Computed values

r2SCAN meta-GGA run on TiNbNi2Zn2, (10-10)-oriented slab, ~15 Å thick, outermost Ni replaced by Co finished: magnetic moment = 0.12 μB per atom
PBEsol+SOC run on HfMnIr2 (space group Fm-3m, cubic), (110)-oriented surface, 6.7 Å thin film finished: magnetic moment = 1.03 μB per atom
HSE06 hybrid DFT run on CoPt (space group P-3m1, trigonal), (10-10)-oriented surface, 9.2 Å thin film (remark: doubtful: the cells may differ in a second way, such as a distortion that only some of them made, so their differences needn't come from the stated change) finished: magnetic moment = 1.22 μB per atom
r2SCAN meta-GGA run on Ni4Cu (space group I4/m), (110) surface, 3.9 Å film finished: magnetic moment = 0.63 μB per atom
BLYP+U run on manganese pyroarsenate (Mn2As2O7) (space group C2/m, monoclinic), (110)-oriented surface, 15.7 Å thin film (remark: not the ground state) finished: magnetic moment = 0.91 μB per atom
N12 run on PtNi2 (space group C2/m, monoclinic) finished: magnetic moment = 0.52 μB per atom
v2-sregTM run on NdScGe (space group I4/mmm, tetragonal) finished: magnetic moment = 1.33 μB per atom
r2SCAN meta-GGA run on Cs2UBr6 (space group Fm-3m) finished: magnetic moment = 0.22 μB per atom
HSE06 hybrid DFT run on BaCoTaO5 (space group C2/c, monoclinic), (010)-oriented surface, 9.5 Å thin film finished: magnetic moment = 0.50 μB per atom
BEEF-vdW run on CoNi2 (space group I4_1/amd, tetragonal), (001)-oriented surface, 15.5 Å thin film finished: magnetic moment = 1.04 μB per atom
HSE12s run on SrFeO2Cl (space group C2/m) (remark: not the ground state) finished: magnetic moment = 1.00 μB per atom
r2SCAN meta-GGA run on Co2Ni3Al2 (space group C2/m), (100) surface, 3.7 Å film finished: magnetic moment = 0.61 μB per atom